* A15 Nb3Si in Pm-3n: HISS near-Fermi-level density of states (DOS, window half-width ≈ 0.4 eV) 0.884 states/eV per atom
* lapieite (CuNiSbS3): r2SCAN+rVV10 E_form -0.5 eV atom⁻¹
* Y5Bi4Se in I4/m, (110) surface, 6.9 Å film: HSE06 near-Fermi-level density of states (DOS, window half-width ≈ 0.2 eV) 0.375 states/eV per atom
* Sr2CN2F2 in P-3m1, #164: SevenNet-l3i5+D3(BJ) (machine-learned potential) (remark: without LO-TO splitting) highest optical phonon frequency at Γ 2146 1/cm
* cadmium mercury telluride (Cd3HgTe4) in I-42m, #121, Te-site Se, 1/16 substitution: optPBE-vdW (remark: doubtful: it includes the strain energy of another functional's geometry) energy of substitution -0.2 eV
* Bi2Te3-type In2Te3 in R-3m, #166: rVV10 near-Fermi-level density of states (DOS, window half-width ≈ 0.4 eV) 0.405 states/eV per atom
* In2Al2PSb3 in Cm: r²SCAN directionally averaged hole effective mass (harmonic mean) 0.157 mₑ
* Ti3TaGe2Si6 in C222, #21, neutral Si monovacancy (14-fold site), 24 atoms/cell: r²SCAN near-Fermi-level density of states (DOS, window half-width ≈ 0.4 eV) 0.416 states/eV per atom
* ZrAgZnSn intermetallic in Pmmm, #47, Sn-site Cd, 1/8 substitution: BEEF-vdW near-Fermi-level density of states (DOS, window half-width ≈ 0.4 eV) 0.419 states/eV per atom
* HfPt7 intermetallic in C2/m, #12, neutral interstitial N, 32 atoms/cell: HSE06 near-Fermi-level density of states (DOS, window half-width ≈ 0.4 eV) 0.636 states/eV per atom
* NbV4Mn5 in P4/mmm, (101) surface, 5.6 Å film: GGA-PBEsol near-Fermi-level density of states (DOS, window half-width ≈ 0.2 eV) 1.000 states/eV per atom
* YIr2GaSi in P4/nmm, (100) surface, 4.1 Å film: r2SCAN+SOC specific surface energy 1.7 J/m^2